Computed values

Cu2TcI6 (R-3) / r2SCAN meta-GGA / magnetic moment: 0.00 μB per atom
Nb₅Ga₃ (I4/mcm) / r2SCAN meta-GGA / magnetic moment: 0.00 μB per atom
Mn₅O₈ (C2/m) / r2SCAN+U, Reuss's bound at 300 K / Reuss bulk modulus at 300 K by r2SCAN+U: 147.8 GPa
MgTi₅N₆ (C2/m) / PBEsol+DMFT at 600 K / magnetic ions' share of the states at the poorer edge of the gap by DMFT, taken as 0 if there is no gap or a wide band sets it: 0.00 %
Ti₂CN (P4/mmm) / r2SCAN+DMFT at 600 K with a fixed double counting / magnetic ions' share of the states at the poorer edge of the gap by DMFT, taken as 0 if there is no gap or a wide band sets it: 0.00 %
dimorphite (As₄S₃) / r2SCAN+rVV10 / shear modulus: 6 GPa / Young's modulus: 16 GPa
Na6Be8O11 (P-1) / HSE06 hybrid DFT / computed band gap: 5.35 eV
CuAlSnS₄ (Imma) / r2SCAN meta-GGA / density: 4.22 g/cm³ / energy above competing phases: -4 meV/atom / cohesive energy: 3.99 eV/atom; vs measured: CuAlSnS4 (spinel, Fd-3m): density 4.171 g/cm³ (X-ray density)